First-principles data

Calculations on rhombohedral InGaZnO<sub>4</sub> (R3m) with Si substituting for 11.1% of the Ga (1.4×10²¹ dopants per cm³) (ordered uncharged dopants in a crystal with separate gallium and zinc layers, r2SCAN-optimized lattice of the undoped material, spin-orbit effects ignored) with TASK on r²SCAN geometries (remark: not checked against measurements) yield a Fermi level above the conduction band edge of 1.244 eV. With r²SCAN ΔSCF on r²SCAN+rVV10 geometries, we obtain for a C atom (in a molecule with no bond to the surface; bonded to 3 H and Si; one of 3 alike) of intact adsorbed SiMe3(NMe2) on α-cristobalite SiO2(101) with 4.9 single silanols per nm² (coverage 0.61 per nm²) (remark: its lab check passed, but had no case like this) a core-level C 1s binding energy (from the vacuum level of the adsorbate-free surface, calibrated to one measured line) of 289.68 eV. Calculations on perovskite SrTiO3 with 1 Sc for Ti and 1 Ta for Ti in 8 formula units (lowest arrangement found, stress-free, space group P1) with r²SCAN+rVV10 (remark: not checked against measurements; functionals give different space groups) yield an effective coordination number of Ti of 5.8, a largest displacement of Ti from its ideal site of 0.11 Å, a mean bond length of Ta of 1.972 Å, a shortest bond of Ta of 1.934 Å, an effective coordination number of Ta of 6 and a largest displacement of Ta from its ideal site of 0.02 Å. Calculations on I adatom layer on RhAl(110) terminated by both Al and Rh atoms (slab area 1.01 × 10⁻¹⁴ cm² per cell) with rev-vdW-DF2 yield a work function (4.0 per nm²) of 4.78 eV, a mean Bader charge per adsorbate (4.0 per nm²) of -0.33 e, a work function (4.9 per nm²) of 4.95 eV, a mean Bader charge per adsorbate (4.9 per nm²) of -0.37 e, a work function (5.9 per nm²) of 5.07 eV and a mean Bader charge per adsorbate (5.9 per nm²) of -0.39 e. Calculations on the Mo(NO) adsorbate on Mo(111) with rev-vdW-DF2 (remark: some starts fell apart, so it may be short-lived) yield a net Bader charge on the adsorbate of -0.82 e, a work function change on adsorption (one adsorbate per 1.2 nm²) of 0.31 eV and a highest harmonic wavenumber of the adsorbate of 888 cm-1. With r²SCAN-D4/SMD//B3LYP-D4, we obtain for the CH<sub>3</sub>C(O)OOH + SiH(OH)(AsH<sub>2</sub>)(SiH<sub>3</sub>) reaction yielding CH<sub>3</sub>COOH + Si(OH)<sub>2</sub>(AsH<sub>2</sub>)(SiH<sub>3</sub>) in water (1 molar in pure water, molecules treated as undissociated, explicit solvent omitted) (remark: checked against only a few measurements) a Gibbs energy of reaction at 25 °C of -426.0 kJ/mol. Calculations on a Zn atom (bonded to 4 O and 1 H; to 5 O without the defect; 1.68 Å from the defect) at an O vacancy holding one H (charge +1; as H on metal; the missing O was bonded to 1 In, 1 Ga and 2 Zn; nearest metals Zn at 1.7 Å, Zn at 1.9 Å, Ga at 2.2 Å, In at 2.5 Å and Zn at 3.1 Å) in InGaZnO<sub>4</sub> (amorphous, low density, 4.75 g/cm³) with r2SCAN (remark: not checked against measurements; a learned potential made the glass; without the cell's charged background, about 0.2 eV higher per unit of positive charge; with the core hole its sign may differ) yield an initial-state Zn 1s binding-energy shift (relative to its element's mean in the defect-free film) of 0.15 eV and an initial-state Zn 1s binding-energy shift (relative to the same atom without the defect) of 0.58 eV. Calculations on Co migration by the vacancy mechanism in WC (P-6m2) (on C's site, paired with a vacancy of C) with r2SCAN yield a Bader charge of Co (at the transition state) of -0.63 e, a magnetic moment of Co (at the transition state) of 0.0 μB, a relaxation volume (at the transition state) of 8.9 Å³, a shortest Co-W distance (at the transition state) of 2.24 Å and a shortest Co-C distance (at the transition state) of 2.87 Å. With r2SCAN, we obtain for Al at the coincidence interface of Ru(0001) with Al-terminated α-Al2O3(0001) (one solute atom per 0.76 nm², matched at 3:1 surface cells, rotated by 30°, Al2O3 strained by -1.6% and -1.6%) (remark: not checked against measurements; an idealized interface, with no sites tried inside the Al2O3; the cell's two interfaces act on each other across the thin layer) a segregation energy from a substitutional site in bulk Ru (negative if bound) (most stable site) of -0.67 eV. With RPBE + defect scattering theory, we obtain for a substitutional tungsten impurity (W<sub>Al</sub>) in Al (Fm-3m, #225) a residual resistivity in the dilute limit of 7.36 μΩ cm per at.%. Calculations on the gas-phase dissociative ionization e⁻ + HfMeCl2 → HfMeCl⁺ + Cl + 2 e⁻ with CCSD(T)//ωB97X-D3(BJ) (remark: not checked against measurements) yield a thermochemical threshold energy at 0 K of 12.23 eV. Calculations on a Zn atom (bonded to 4 O; 3.76 Å from the defect) at an O vacancy (charge 0; the missing O was bonded to 1 In, 1 Ga and 2 Zn; nearest metals Ga at 1.6 Å, Zn at 1.7 Å, In at 2.4 Å, Zn at 2.6 Å and Zn at 3.3 Å) in In-Ga-Zn oxide (amorphous, 1:1:4 metal atomic ratio) with HSE06 on r²SCAN geometries (remark: such values missed their lab check; a learned potential made the glass) yield a quadrupole coupling C_Q of ⁶⁷Zn of -18.6 MHz.